Calculations on WMo2Ni (I4/mmm) with DFT-HSE06 yield a mean density of states in a window of roughly ±0.2 eV centred on E$_F$ of 0.671 states/eV per atom and an avg. Fermi velocity v$_F$ of 4.441 10⁵ m/s.
Calculations on Zr3In2Zn (P4/mmm) with DFT-PBEsol yield a mean density of states in a window of roughly ±0.2 eV centred on E$_F$ of 0.708 states/eV per atom, a Hill shear modulus of 51.03 GPa, an E$_{VRH}$ of 132.0 GPa, a C$_{11}$ of 161.3 GPa, a C$_{12}$ of 70.41 GPa and a C$_{13}$ of 86.30 GPa.
With r²SCAN+SOC, we obtain for orthorhombic Mo-Ru compound Mo$_3$Ru (Immm) (lattice fixed to that of Nb$_3$Ru) a mean density of states in a window of roughly ±0.2 eV centred on E$_F$ of 0.987 states/eV per atom and an avg. Fermi velocity v$_F$ of 3.899 10⁵ m/s.
Calculations on Pt2Cu3 (R-3m) with DFT-HSE06 yield a mean density of states in a window of roughly ±0.2 eV centred on E$_F$ of 0.277 states/eV per atom, a Hill shear modulus of 74.50 GPa, an E$_{VRH}$ of 197.4 GPa, a C$_{11}$ of 353.8 GPa, a C$_{12}$ of 128.2 GPa and a C$_{13}$ of 115.7 GPa.
Calculations on orthorhombic Sr-Zn-In-Al compound SrZnInAl$_2$ (Imm2) with N12 yield a mean density of states in a window of roughly ±0.2 eV centred on E$_F$ of 0.209 states/eV per atom.
Calculations on cubic Ta-Ni-In compound TaNi$_2$In (Fm$\bar{3}$m) with DFT-PBEsol yield a mean density of states in a window of roughly ±0.2 eV centred on E$_F$ of 0.570 states/eV per atom, an avg. Fermi velocity v$_F$ of 3.606 10⁵ m/s, a Hill shear modulus of 60.71 GPa, an E$_{VRH}$ of 165.1 GPa, a C$_{11}$ of 235.2 GPa and a C$_{12}$ of 176.5 GPa.
With DFT-HSE06, we obtain for L12 TiAl3 (Pm-3m) a mean density of states in a window of roughly ±0.2 eV centred on E$_F$ of 0.455 states/eV per atom and an avg. Fermi velocity v$_F$ of 6.404 10⁵ m/s.
Calculations on triclinic aluminum germanide Al$_5$Ge$_3$ (P1) (lattice fixed to that of Si$_5$Ge$_3$) with DFT-HSE06 yield a mean density of states in a window of roughly ±0.2 eV centred on E$_F$ of 0.403 states/eV per atom.